[rev-vdW-DF2] decomposition of adsorbed SiClCH₃ to adsorbed CH₃ and adsorbed SiCl on Si/Ti-terminated Ti₅Si₃(0001) (remark: the program warned about an electronic state): length of the breaking C-Si bond in the transition state = 3.62 Å, rigid-slab imaginary frequency at the first-order saddle point, given as a positive number = 11 1/cm, net atomic Bader charges summed over the adsorbate in the transition state = -1.13 e, ZPE(TS) − ZPE(reactant state) = -0.08 eV
[rev-vdW-DF2] reaction SiH(CH3)3* → SiH(CH3)2* + CH3* on Ir(111) precovered with 2.5 Me-amd per nm², 1.61 nm² cell, Me-amd: N,N'-dimethylacetamidinate: length of the breaking C-Si bond in the transition state = 2.48 Å, rigid-slab imaginary frequency at the first-order saddle point, given as a positive number = 142 1/cm, net atomic Bader charges summed over the adsorbate in the transition state = 0.17 e, ZPE(TS) − ZPE(reactant state) = -0.06 eV